DFT results

Task: estimate the r²SCAN+rVV10 result for a free-standing (101) film of 5 cation layers cut from tetragonal (P42/nmc) ZrO2 (indexed on a 3.6 × 3.6 × 5.2 Å cell, with 1 NH3 taken up on each face per 45 Å² cell) (remark: not checked against measurements).
Answer: interlayer spacing between cation layers 1 and 2 (numbered from the surface, averaged over both faces) 2.936 angstrom and interlayer spacing between cation layers 2 and 3 (numbered from the surface, averaged over both faces) 2.955 angstrom

Q: What does rev-vdW-DF2//r²SCAN+rVV10 give for the etch step H2O2(g) → H2O (near the surface, with no covalent bond to it) + O (on a further Si and its neighbour Si), with the surface's Si-Si parted (the first reaction of H2O2 near the Si-Si dimer bond of (*Si)2(*SiH)SiH; biaxially strained by +2%) on H/Si(100)-(2×1) with H-Si-Si-H dimers (A_cell = 1.23 nm²) (remark: r2SCAN+rVV10 missed its lab check on barriers; another bond may react more easily)?
A: The E(TS) − E(adsorbed reactants) is 0.60 eV, the ΔE‡ measured from the separated reactants is 0.30 eV, the E_a,rev is 5.01 eV and the overall barrier height (largest energy of any state relative to any preceding state) is 0.60 eV.

Q: What does r²SCAN+rVV10 give for adsorption of SiCl4 on fluorinated anatase TiO2(101) bearing 5.2 terminal and 5.2 bridging F per nm² (adsorbed as the whole molecule, 0.86 per square nanometre)?
A: The surface deformation energy is 0.00 eV, the distortion energy of the adsorbate, E_dist,ads is 0.00 eV, the adsorbate-surface interaction energy relative to the deformed fragments is -0.36 eV, the nonlocal vdW term of the adsorption energy is -0.28 eV, the ΔZPE of adsorption is 0.01 eV and the largest harmonic wavenumber of the adsorbed species is 615 1/cm.

Q: What does r²SCAN + a Boltzmann size-effect model give for B2 OsAl ((110) single crystal, in-plane transport perpendicular to [001], fully diffuse surface scattering (p = 0)) (remark: not checked against measurements; its bulk resistivity comes from a calculation that missed its lab check)?
A: The resistivity of a 5 nm wide square wire at 295 K is 17.7 μΩ-cm, the resistivity of a 10 nm wide square wire at 295 K is 12.1 μΩ-cm and the resistivity of a 20 nm wide square wire at 295 K is 9.13 μΩ-cm.

Q: What does ωB97M-V/SMD//B3LYP-D4 with 12 explicit outer waters give for aqueous [Al(C3H2O4)2(H2O)2]⁻ (octahedral, singlet, ligand bound by 4 carboxyl O; ligand, in any protonation state: malonate)?
A: The combined IAO charge of all outer-sphere H2O molecules is -0.14 e.

Task: estimate the HSE06 result for a twofold-coordinated N with a dangling bond (bonded to two Si) near Si3N4/GaN interfaces on polar GaN faces (2.7 Å into the amorphous Si3N4 from interface 1, the Ga face, (0001), of GaN against Si3N4, total charge 0, reaction: N• + H2 → N-H + H) (remark: one path at one site in one model; the bonds that change differ from those named; the released atom ends up bonded, not free; not checked against measurements).
Answer: forward reaction barrier 0.43 eV, E_a,rev 2.04 eV and energy of the final state relative to the initial state -1.61 eV

Task: estimate the ωB97M-V/SMD//B3LYP-D4 with 12 explicit outer waters result for [BiCl4(H2O)2]- (solvent: water) (octahedral, S = 0).
Answer: combined IAO charge of all outer-sphere H2O molecules -0.09 e

Task: estimate the LAK on r²SCAN geometries result for an O atom (neighbours Ga at 1.86 Å (which has 4 O), Zn at 1.91 Å (3 O), Ga at 2.05 Å (5 O); 2.7 Å from the defect) at interstitial H (charge 0; as H on metal; nearest metals Zn at 1.6 Å, Ga at 3.5 Å, Ga at 4.1 Å, Ga at 4.2 Å and In at 4.4 Å) in underdense amorphous InGaZnO4 of density 4.75 g/cm³ (remark: a learned potential made the glass; this form is never the stable one in HSE06).
Answer: isotropic hyperfine interaction constant of the ¹⁷O nucleus -55.0 MHz, ¹⁷O hyperfine principal value (smallest in magnitude) -29.0 MHz, ¹⁷O hyperfine coupling A_yy (intermediate-magnitude principal value) -30.0 MHz and largest-magnitude ¹⁷O A-tensor principal component -105 MHz

Q: What does HSE06-D3(BJ)//r²SCAN+rVV10 give for the reaction O-H* + TiCl4 → O-TiCl3* + HCl on amorphous Al2O3 with 7.2×10¹⁴ OH/cm² (in-plane cell area 1.11 nm²) (remark: r2SCAN+rVV10 missed its lab check on barriers; one patch of a glass that a learned potential made; other bonds change too; the slab has a lower form)?
A: The E_TS − E_IS, with the adsorbed state as initial state (IS) is 0.43 eV and the transition-state energy referenced to the reactants at infinite separation is -1.32 eV.

Q: What does HSE06 give for Ag on Ga's site in CuAu-ordered GaAlAs2 (P-4m2) (an ordered alloy, with the pure elements as reservoirs) (remark: not checked against measurements)?
A: The formation energy ΔE_f with the Fermi level at the center of the bandgap is 2.35 eV, the most stable charge state with the Fermi level at midgap is -2 e, the formation energy at the VBM for charge state +1 is 2.93 eV, the formation energy at the VBM for charge state 0 is 2.94 eV, the formation energy at the VBM for charge state -1 is 3.40 eV and the formation energy at the VBM for charge state -2 is 4.20 eV.

Task: estimate the r²SCAN+rVV10//rev-vdW-DF2 result for adsorbed SiI4 on Co/Si-terminated CoSi(100) (remark: the same calculation in rev-vdW-DF2 missed its lab check on binding energies; an adsorbate has partly split; the slab's lower magnetic state isn't used).
Answer: harmonic-oscillator adsorption free energy at 10 Pa, 200 °C -2.24 eV, harmonic-oscillator adsorption free energy at 10 Pa, 300 °C -1.99 eV and harmonic-oscillator adsorption free energy at 10 Pa, 400 °C -1.73 eV

Task: estimate the harmonic transition-state theory on optB88-vdW//rev-vdW-DF2 result for CH3C(N)(O)N* → CH3C(O)N* + N* on Cu(111) (remark: the same calculation in rev-vdW-DF2 missed its lab check on barriers).
Answer: log10 k_fwd (s⁻¹) at 200 °C 11.6, log10 k_fwd (s⁻¹) at 300 °C 11.9, log10 k_fwd (s⁻¹) at 400 °C 12.1 and lg(k_rev/s⁻¹) at 300 °C, site-normalised, unit coverages 0.2

Q: What does DLPNO-CCSD(T)/CBS//B3LYP-D4 plus ωB97M-V/SMD solvation with no outer waters and a literature proton hydration energy give for the aqueous equilibrium C6H6NO2⁺ ⇌ C6H5NO2 + H⁺ (ligand, in any protonation state: picolinate) (remark: the same calculation in ωB97M-V/SMD missed its lab check; the method's mean absolute error on like measurements is 3.2 log units)?
A: The acid dissociation exponent at 25 °C is -0.1.

Task: estimate the RPA@PBEsol//r²SCAN+rVV10 result for GaMe3 adsorbed on bare Mo(110) (coverage 0.89 per nm², intact) (remark: not checked against measurements; at best metastable, as a reacted form is lower in r2SCAN+rVV10).
Answer: adsorption energy, negative when adsorption is favourable -1.44 eV

Q: What does ωB97M-V//ωB97X-D3(BJ) give for the gas-phase dissociation TeCl(NHMe)⁺ → Te(NHMe)⁺ + Cl (remark: not checked against measurements; a ground state's spin is unsure; spin-contaminated)?
A: The reaction energy for dissociation at 0 K is 2.41 eV.

Task: estimate the PBEsol result for tetragonal (P42/nmc) HfO2 with Gd on 12.5% of the cation sites and compensating vacancies on 3.12% of the O sites (clamped to the polar phase's (111) plane at +2% biaxial strain, in its own lowest orientation, one quasi-random Hf28Gd4O62 cell) (remark: the same calculation in r2SCAN+rVV10 missed its lab check; the tetragonal cell is distorted, and is tetragonal only on average).
Answer: mean static relative permittivity at constant strain 35.0, static relative permittivity perpendicular to the film plane, strain held fixed, 4-fold axis inclined about 55° to the normal 27.1, lowest principal low-frequency permittivity at constant strain, electronic plus ionic 26.1, intermediate principal value of the clamped static dielectric tensor 34.1 and highest principal static relative permittivity at constant strain 44.9

Q: What does binary-encounter-Bethe (BEB) theory on Hartree-Fock orbitals with an ωB97M-V threshold give for gaseous AlH2(hmds) (name: (bis(trimethylsilyl)amido)dihydridoaluminium) (remark: not checked against measurements)?
A: The total EI cross section (70 eV) is 28.6 Å², the total EI cross section (100 eV) is 27.5 Å², the total EI cross section (200 eV) is 21.4 Å², the total EI cross section (500 eV) is 12.3 Å² and the total EI cross section (1000 eV) is 7.38 Å².

Task: estimate the scalar-relativistic Hartree-Fock result for an isolated pair of neutral Cl and Tl atoms (lowest electronic state found, head-on collision, by centre-of-mass energy) (remark: not checked against measurements; lacks spin-orbit coupling, which matters here).
Answer: internuclear separation at closest approach for E = 1 eV 1.899 angstrom, internuclear separation at closest approach for E = 3 eV 1.817 angstrom, internuclear separation at closest approach for E = 10 eV 1.642 angstrom, internuclear separation at closest approach for E = 30 eV 1.410 angstrom and internuclear separation at closest approach for E = 100 eV 1.113 angstrom

Task: estimate the r²SCAN on HSE06 geometries result for La on Hf's site in HfZrO4 (Pc) (polar orthorhombic phase, Hf and Zr in alternate (001) planes, charge +1, spin 1, about C1 symmetry, nucleus: O with 1 O at 2.08 Å, 1 Hf at 2.11 Å, 1 Zr at 2.12 Å and 1 La at 2.32 Å, 5.25 Å from the atom with the most spin) (remark: a lower, rearranged state exists; the defect's images may have set the spin's place; in a test radical the isotropic part was over 25% off the all-electron value).
Answer: Fermi contact hyperfine coupling a_iso of ¹⁷O -40.8 MHz and ¹⁷O dipolar hyperfine coupling T (A∥ = a_iso + 2T) -40.8 MHz

Q: What does dielectric-dependent range-separated hybrid r²SCAN give for Cu on Se's site in free-standing monolayer 2H-WSe2 (remark: such values missed their lab check)?
A: The (1+/0) CTL above the VBM is 0.85 eV, the (1+/0) CTL below the CBM is 1.72 eV, the ε(+1/0) − E_vac is -4.91 eV, the (0/1-) CTL above the VBM is 1.83 eV, the (0/1-) CTL below the CBM is 0.74 eV and the ε(0/-1) − E_vac is -3.93 eV.

Task: estimate the LDA result for Ga-doped monoclinic Hf0.5Zr0.5O2 (P21/c) with Ga on 6.25% of cation sites and charge-compensating vacancies on 1.56% of O sites (ε_xx = ε_yy = -2% referred to the polar phase's (001) plane, this phase's own lowest-energy orientation, one SQS realization, Hf15Zr15Ga2O63) (remark: not checked against measurements).
Answer: pseudocubic short-axis length 4.886 angstrom, pseudocubic lattice parameter b_pc, with a_pc ≤ b_pc ≤ c_pc 5.082 angstrom and longest pseudocubic lattice parameter 5.303 angstrom

Task: estimate the RPBE//rev-vdW-DF2 result for the surface reaction HCOOH(ad) → HCOO(ad) + H(ad) on ethylbenzene-modified Ru(0001) (1.3 molecules nm⁻²) (1.59 nm² cell, PhEt: ethylbenzene) (remark: the clean surface's cell may differ in width).
Answer: ΔE_a,app (covered − clean), with gas-phase reference states 0.10 eV

Task: estimate the RPBE on r²SCAN geometries result for an added Al atom in a-Ru50Ti50 (largest-void insertion with ionic relaxation, mean of the per-site values) (remark: the same calculation in r2SCAN missed its lab check; a learned potential made the glass; other atoms move most in some hops; some hops don't start from their lowest state; the glass settled further at some sites; single hops understate the barrier to diffusion).
Answer: lowest hopping barrier (single jump) 1.32 eV

Task: estimate the rev-vdW-DF2//r²SCAN+rVV10 result for the reaction Cl* + H* → HCl(g) (recombinative desorption) at neighbouring atoms of two dimers in one row (Ge-Cl and Ge-H) on otherwise clean Ge(001)-2×1 having one B atom as dimer partner of the first atom (in-plane supercell area 2.56 nm²) (remark: r2SCAN+rVV10 missed its lab check on barriers).
Answer: activation energy E_a 1.39 eV, reverse activation barrier measured from the adsorbed final state 0.17 eV and E_a,overall incl. desorption (largest energy increase from any state to a later one) 1.42 eV

Task: estimate the r2SCAN result for an O atom (bonded to 3 In; 3.49 Å from the defect) at interstitial H (charge +1; as a hydroxyl; nearest metals Ga at 2.3 Å, Zn at 2.5 Å, In at 2.7 Å, Ga at 2.7 Å and Zn at 2.8 Å) in In-Ga-Zn oxide (amorphous, 2:1:1 metal atomic ratio) (remark: not checked against measurements; a learned potential made the glass; without the cell's charged background, about 0.2 eV higher per unit of positive charge; with the core hole its sign may differ).
Answer: initial-state chemical shift of the O 1s binding energy from its mean in the defect-free film -0.15 eV and initial-state O 1s core-level shift (CLS) from the same atom's binding energy in the pristine structure 0.26 eV

Task: estimate the RPBE on r²SCAN+rVV10 geometries result for a shorted parallel-plate capacitor made of (0001)-oriented WZ Al0.67Sc0.33N and (111)-oriented, titanium-terminated TiN electrodes (8 cation planes thick, ordered alloy with zigzag chains of the rarer cation, rock-salt TiN strained to fit the film, single domain, with 1/3 N added for each outermost cation at its top interface, polarized away from the top interface) (remark: not checked against measurements; the electrode is strained by up to 5.6%; an interface reacted; carriers spilled into the film in r2SCAN+rVV10, so barriers and fields reflect a pinned band edge, not the interface).
Answer: E_z in the film (+z along the out-of-plane polarization) 11.6 MV/cm

Task: estimate the r²SCAN+rVV10 result for initially bare amorphous HfO2, after replacing 0.8 O per nm² by 2 Br each (1.20 nm² cell) (remark: one patch of a glass that a learned potential made).
Answer: valence band maximum of the slab's upper half relative to vacuum -7.29 eV and vacuum-referenced CBM projected on the upper half of the slab -3.22 eV

Task: estimate the r2SCAN result for CaNiN (P42/mmc) (r2SCAN-relaxed structure).
Answer: ρ₀λ product along a (constant mean free path approximation) 9.43 ×10⁻¹⁶ Ω m², resistivity–mean free path product for transport along c, constant-λ approximation 343 ×10⁻¹⁶ Ω m² and ρλ product (constant mean free path, from the direction-averaged conductivity) 14.0 ×10⁻¹⁶ Ω m²

Task: estimate the BEEF-vdW on rescaled rev-vdW-DF2 geometries result for Cu in place of one Si atom 4.2 Å below the Si-terminated MnP-type RhSi(011) surface (axes b < a < c) (remark: the same calculation in rev-vdW-DF2 missed its lab check on pure metals).
Answer: E_f(Cu_Si) with respect to solid Cu and Si 2.32 eV

Task: estimate the transition-state theory on r²SCAN+rVV10 result for the reaction Si-OH + NH3 → Si-NH2 + H2O of one molecule with one Si-OH bond in OH-containing amorphous SiO2 (OH/Si molar ratio 1/6, cell composition Si36O75H6) (for cleavage of one typical Si–O bond of length 1.61 Å, Si center bound to 4 O, departing O bound to 1 H and 1 Si, Si–O–H angle 123°) (remark: not checked against measurements; the glass is a bond-switching model; no tunnelling or back reaction).
Answer: log10 of the attempt frequency in s⁻¹ at 25 °C, including the zero-point energy factor 13.6, log10 of the rate constant in s⁻¹ from the pre-reaction complex at 400 °C -0.6, common logarithm of the rate per bond in s⁻¹ at sorption equilibrium with 1 bar of gas at 400 °C -4.1, log10 of the attempt frequency in s⁻¹ at 400 °C, including the zero-point energy factor 12.6, log10 of the rate constant in s⁻¹ from the pre-reaction complex at 900 °C 4.7 and common logarithm of the rate per bond in s⁻¹ at sorption equilibrium with 1 bar of gas at 900 °C -0.1

Q: What does B3LYP-D4/C-PCM give for the aqueous cleavage of the Si-Si bond of Si(SiH3)2(OH)-SiH3 (a cluster model of silicon) by HF (6 further explicit waters, etchant at 1 mol/L, associative path) (remark: this method missed its lab check)?
A: The Gibbs free energy rise ΔG (25 °C, between the two barrier-defining points of ωB97M-V) is 114.3 kJ/mol.

Q: What does detailed balance with unit sticking on optB88-vdW//rev-vdW-DF2 give for Al(CH3)2Cl/RuAl(100) (Al-terminated) (remark: the same calculation in rev-vdW-DF2 missed its lab check on binding energies)?
A: The log10 of the rate constant for desorption in s⁻¹ at 200 °C is 0.3, the log10 of the rate constant for desorption in s⁻¹ at 300 °C is 3.4 and the log10 of the rate constant for desorption in s⁻¹ at 400 °C is 5.6.